BiSbSeTe₂ (space group Pm); PBE+D3(BJ); mean spacing of the layers: 9.953 Å
WMoS₂Se₂ (space group Pm); r²SCAN+D3(BJ); mean spacing of the layers: 6.330 Å
As₄P₃Br₃ (space group Cm); PBE+D3(BJ); mean spacing of the layers: 5.770 Å
FeC₂N₂Te₂ (space group C2/m); rev-vdW-DF2; mean spacing of the layers: 6.093 Å